Simulation summary

r2SCAN gives EuYN2 (P4/mmm) a formation energy of -1.51 eV/atom.
HSE06 predicts that AsCoO5V (C2/c, monoclinic) has a formation energy of -1.84 eV/atom.
r²SCAN+U gives manganese dioxide (MnO2) (P2/m, monoclinic) a formation energy of -1.80 eV/atom. As measured, MnO2 (phase not stated) has a formation enthalpy of -519.7 kJ/mol (298 K).
r²SCAN+rVV10 gives niobium monochloride (NbCl) (P6_3/m, hexagonal) a formation energy of -0.85 eV/atom.